Simulation summary

nitrided SiO2 layer on (11-20)-oriented 4H-SiC, Si atom (bonded to 1 H at 1.80 Å and 4 C at 1.89 to 1.93 Å; bonded to the added H; 5.3 Å into the 4H-SiC from the interface) at interstitial H (charge -1; 6.8 Å into the 4H-SiC from the interface) in a stack | PBEsol ΔSCF on HSE06 geometries (remark: atoms' shifts narrowly missed their lab check; one small model of the interface; the frozen core made Si's shifts 12% too large in test molecules) | Si 2p core-level shift (CLS) referenced to the same atom in the defect-free cell: -0.52 eV | initial-state Si 2p binding energy shift relative to the same atom in the defect-free structure: -0.47 eV | final-state contribution to the Si 2p core-level shift relative to the same atom without the defect: -0.05 eV